Calculated properties

PBEsol gives the Fe3Sn(0001) surface in #194 (8.5 Å film) (remark: doubtful) a N(E) within ~0.2 eV of E_F of 0.839 states/eV per atom.
PBEsol predicts that the point defect Va(Al)^{×} in α-lithium metaaluminate (28-atom cell, from the pure elements) has a formation enthalpy of 11.81 eV.
r2SCAN gives a sheet of In5GaTe6 a conduction band minimum below the vacuum level of 3.79 eV.
LDA predicts that HfGeSi4N8 in #160 has a bulk modulus of 267 GPa.
r²SCAN+D3(BJ)-ATM predicts that InGa3Te2Se2 in #156 has a calculated widest gap in the density of states around E_F of 0.685 eV and a calculated occupied-unoccupied gap of 0.685 eV.
r2SCAN predicts that Na2La2Si3O10 in #139 has a cell parameter a of 3.527 Å and a c lattice constant of 29.37 Å.
MACE-MPA-0+D3(BJ) (machine-learned potential) predicts that a sheet of Bi2OS2 in #129 (1 layer) has a cleavage energy of 0.83 J/m^2.
PBEsol predicts that TaWC2 in C2/m has a ΔE_f of -0.25 eV atom⁻¹.